First-principles data

Q: What does rev-vdW-DF2 give for a pseudomorphic Re film on monolayer WSe2 (remark: the same calculation in r2SCAN+rVV10 missed its lab check on wetting; a form with a torn or sheared substrate is lower)?
A: The film growth energy per atom for ML 1 with unstrained bulk metal as the reference (negative sign = wetting) is 4.85 eV, the ΔE per atom for adding monolayer 2 from unstrained bulk metal is -1.13 eV, the difference in surface energy between the 1 ML-covered and clean substrate, film atoms referenced to the bulk metal is 8.22 J m-2 and the binding energy per atom of the first monolayer relative to free atoms (positive = bound) is 3.23 eV.

Task: estimate the r2SCAN+rVV10 result for pseudomorphic Fe on Ti(0001) (remark: this method missed its lab check on wetting; the slab's magnetism may be an artefact).
Answer: film growth energy per atom for ML 1 with unstrained bulk metal as the reference (negative sign = wetting) 0.41 eV, ΔE per atom for adding monolayer 2 from unstrained bulk metal 0.29 eV, ΔE per atom for adding monolayer 3 from unstrained bulk metal 0.41 eV, difference in surface energy between the 1 ML-covered and clean substrate, film atoms referenced to the bulk metal 0.88 J m-2, binding energy per atom of the first monolayer relative to free atoms (positive = bound) 4.47 eV and ΔE_bury per atom (first ML beneath one substrate layer) -0.10 eV

Task: estimate the RPBE result for a pseudomorphic Mo film on Ta(110) (remark: the same calculation in r2SCAN+rVV10 missed its lab check on wetting).
Answer: film growth energy per atom for ML 1 with unstrained bulk metal as the reference (negative sign = wetting) 0.06 eV, ΔE per atom for adding monolayer 2 from unstrained bulk metal 0.08 eV, ΔE per atom for adding monolayer 3 from unstrained bulk metal 0.09 eV, difference in surface energy between the 1 ML-covered and clean substrate, film atoms referenced to the bulk metal 0.12 J m-2, binding energy per atom of the first monolayer relative to free atoms (positive = bound) 5.59 eV and ΔE_bury per atom (first ML beneath one substrate layer) -0.16 eV

Task: estimate the r2SCAN+rVV10 result for a pseudomorphic Ir film on Pd(111) (remark: this method missed its lab check on wetting; the slab's magnetism may be an artefact).
Answer: film growth energy per atom for ML 1 with unstrained bulk metal as the reference (negative sign = wetting) 0.64 eV, difference in surface energy between the 1 ML-covered and clean substrate, film atoms referenced to the bulk metal 1.57 J m-2, binding energy per atom of the first monolayer relative to free atoms (positive = bound) 6.94 eV and ΔE_bury per atom (first ML beneath one substrate layer) -0.30 eV

Task: estimate the r2SCAN+rVV10 result for pseudomorphic V on Mo(100) (remark: this method missed its lab check on wetting; the slab's magnetism may be an artefact).
Answer: film growth energy per atom for ML 1 with unstrained bulk metal as the reference (negative sign = wetting) -0.74 eV, ΔE per atom for adding monolayer 2 from unstrained bulk metal 0.03 eV, ΔE per atom for adding monolayer 3 from unstrained bulk metal -0.06 eV, difference in surface energy between the 1 ML-covered and clean substrate, film atoms referenced to the bulk metal -1.20 J m-2, binding energy per atom of the first monolayer relative to free atoms (positive = bound) 5.65 eV and ΔE_bury per atom (first ML beneath one substrate layer) 0.43 eV

Q: What does RPBE give for a pseudomorphic Re film on Ti(0001) (remark: the same calculation in r2SCAN+rVV10 missed its lab check on wetting; the slab's magnetism may be an artefact)?
A: The film growth energy per atom for ML 1 with unstrained bulk metal as the reference (negative sign = wetting) is 0.27 eV, the ΔE per atom for adding monolayer 2 from unstrained bulk metal is 0.31 eV, the difference in surface energy between the 1 ML-covered and clean substrate, film atoms referenced to the bulk metal is 0.56 J m-2, the binding energy per atom of the first monolayer relative to free atoms (positive = bound) is 6.78 eV and the ΔE_bury per atom (first ML beneath one substrate layer) is -0.54 eV.

Task: estimate the RPBE result for a pseudomorphic V film on Co(0001) (remark: the same calculation in r2SCAN+rVV10 missed its lab check on wetting).
Answer: film growth energy per atom for ML 1 with unstrained bulk metal as the reference (negative sign = wetting) 0.45 eV, ΔE per atom for adding monolayer 2 from unstrained bulk metal 0.16 eV, ΔE per atom for adding monolayer 3 from unstrained bulk metal 0.24 eV, difference in surface energy between the 1 ML-covered and clean substrate, film atoms referenced to the bulk metal 1.32 J m-2 and binding energy per atom of the first monolayer relative to free atoms (positive = bound) 4.38 eV

Q: What does DFT-PBEsol give for a pseudomorphic Ag film on Pd(110) (remark: the same calculation in r2SCAN+rVV10 missed its lab check on wetting)?
A: The film growth energy per atom for ML 1 with unstrained bulk metal as the reference (negative sign = wetting) is -0.51 eV, the ΔE per atom for adding monolayer 2 from unstrained bulk metal is -0.04 eV, the ΔE per atom for adding monolayer 3 from unstrained bulk metal is -0.01 eV, the difference in surface energy between the 1 ML-covered and clean substrate, film atoms referenced to the bulk metal is -0.76 J m-2, the binding energy per atom of the first monolayer relative to free atoms (positive = bound) is 3.59 eV and the ΔE_bury per atom (first ML beneath one substrate layer) is 0.42 eV.

Q: What does rev-vdW-DF2 give for pseudomorphic Zn on W(110) (remark: the same calculation in r2SCAN+rVV10 missed its lab check on wetting)?
A: The film growth energy per atom for ML 1 with unstrained bulk metal as the reference (negative sign = wetting) is -0.76 eV, the ΔE per atom for adding monolayer 2 from unstrained bulk metal is -0.04 eV, the ΔE per atom for adding monolayer 3 from unstrained bulk metal is 0.04 eV, the difference in surface energy between the 1 ML-covered and clean substrate, film atoms referenced to the bulk metal is -1.70 J m-2, the binding energy per atom of the first monolayer relative to free atoms (positive = bound) is 1.86 eV and the ΔE_bury per atom (first ML beneath one substrate layer) is 1.59 eV.

Task: estimate the RPBE result for a pseudomorphic Rh film on Fe(100) (remark: the same calculation in r2SCAN+rVV10 missed its lab check on wetting).
Answer: film growth energy per atom for ML 1 with unstrained bulk metal as the reference (negative sign = wetting) -0.36 eV, ΔE per atom for adding monolayer 2 from unstrained bulk metal 0.39 eV, ΔE per atom for adding monolayer 3 from unstrained bulk metal -0.01 eV, difference in surface energy between the 1 ML-covered and clean substrate, film atoms referenced to the bulk metal -0.70 J m-2, binding energy per atom of the first monolayer relative to free atoms (positive = bound) 5.35 eV and ΔE_bury per atom (first ML beneath one substrate layer) 0.22 eV

Task: estimate the rev-vdW-DF2 result for a pseudomorphic Os film on monolayer MoS2 (remark: the same calculation in r2SCAN+rVV10 missed its lab check on wetting).
Answer: film growth energy per atom for ML 1 with unstrained bulk metal as the reference (negative sign = wetting) 3.74 eV, ΔE per atom for adding monolayer 2 from unstrained bulk metal 0.47 eV, ΔE per atom for adding monolayer 3 from unstrained bulk metal 0.80 eV, difference in surface energy between the 1 ML-covered and clean substrate, film atoms referenced to the bulk metal 6.88 J m-2 and binding energy per atom of the first monolayer relative to free atoms (positive = bound) 4.97 eV

Q: What does rev-vdW-DF2 give for a pseudomorphic Pt film on monolayer WS2 (remark: the same calculation in r2SCAN+rVV10 missed its lab check on wetting)?
A: The film growth energy per atom for ML 1 with unstrained bulk metal as the reference (negative sign = wetting) is 1.93 eV, the ΔE per atom for adding monolayer 2 from unstrained bulk metal is 0.27 eV, the ΔE per atom for adding monolayer 3 from unstrained bulk metal is 0.16 eV and the difference in surface energy between the 1 ML-covered and clean substrate, film atoms referenced to the bulk metal is 3.54 J m-2.

Task: estimate the RPBE result for pseudomorphic Ta on Os(0001) (remark: the same calculation in r2SCAN+rVV10 missed its lab check on wetting).
Answer: film growth energy per atom for ML 1 with unstrained bulk metal as the reference (negative sign = wetting) 0.06 eV, ΔE per atom for adding monolayer 2 from unstrained bulk metal 0.24 eV, ΔE per atom for adding monolayer 3 from unstrained bulk metal 0.36 eV, difference in surface energy between the 1 ML-covered and clean substrate, film atoms referenced to the bulk metal 0.15 J m-2, binding energy per atom of the first monolayer relative to free atoms (positive = bound) 7.41 eV and ΔE_bury per atom (first ML beneath one substrate layer) 0.00 eV

Q: What does rev-vdW-DF2 give for a pseudomorphic Cu film on Pd(111) (remark: the same calculation in r2SCAN+rVV10 missed its lab check on wetting)?
A: The film growth energy per atom for ML 1 with unstrained bulk metal as the reference (negative sign = wetting) is -0.06 eV, the ΔE per atom for adding monolayer 2 from unstrained bulk metal is 0.04 eV, the ΔE per atom for adding monolayer 3 from unstrained bulk metal is 0.11 eV, the difference in surface energy between the 1 ML-covered and clean substrate, film atoms referenced to the bulk metal is -0.14 J m-2, the binding energy per atom of the first monolayer relative to free atoms (positive = bound) is 3.66 eV and the ΔE_bury per atom (first ML beneath one substrate layer) is -0.19 eV.

Task: estimate the DFT-PBEsol result for pseudomorphic Re on bare Ta-terminated theta-TaN(0001) (remark: the same calculation in r2SCAN+rVV10 missed its lab check on wetting).
Answer: film growth energy per atom for ML 1 with unstrained bulk metal as the reference (negative sign = wetting) 0.34 eV, ΔE per atom for adding monolayer 2 from unstrained bulk metal -0.05 eV, ΔE per atom for adding monolayer 3 from unstrained bulk metal 0.33 eV, difference in surface energy between the 1 ML-covered and clean substrate, film atoms referenced to the bulk metal 0.72 J m-2 and binding energy per atom of the first monolayer relative to free atoms (positive = bound) 8.45 eV

Task: estimate the DFT-PBEsol result for pseudomorphic Zn on Cu(100) (remark: the same calculation in r2SCAN+rVV10 missed its lab check on wetting).
Answer: film growth energy per atom for ML 1 with unstrained bulk metal as the reference (negative sign = wetting) -0.36 eV, ΔE per atom for adding monolayer 2 from unstrained bulk metal 0.04 eV, ΔE per atom for adding monolayer 3 from unstrained bulk metal 0.09 eV, difference in surface energy between the 1 ML-covered and clean substrate, film atoms referenced to the bulk metal -0.90 J m-2, binding energy per atom of the first monolayer relative to free atoms (positive = bound) 1.94 eV and ΔE_bury per atom (first ML beneath one substrate layer) 0.21 eV